Calculated properties

TiO2 in the rutile structure with Al on 2 of the Ti sites and 1 O site left vacant in 16 formula units (lowest-energy configuration found, (110) film under +2% biaxial strain, space group Cm, ideal rutile axes with a ≤ b) was studied in DFT-LDA (remark: the same calculation in PBEsol on the r2SCAN+rVV10 structure missed its lab check; the rutile cell can't hold a distortion that may lower it; for one orientation of the dopants), where its optical permittivity along a equals 6.25, its optical permittivity along b equals 6.25 and its optical permittivity along c equals 7.48.

Ag5Pb2O6 (P-31m, #162) (r2SCAN-relaxed structure) was studied in LAK, where its ballistic conductance per area (across the (0001) plane) equals 0.123 ×10¹⁵ S/m², its ballistic conductance per area (across the (10-10) plane) equals 0.170 ×10¹⁵ S/m², its ballistic conductance per area (across the (11-20) plane) equals 0.169 ×10¹⁵ S/m² and its ballistic conductance per area (across the (10-11) plane) equals 0.145 ×10¹⁵ S/m².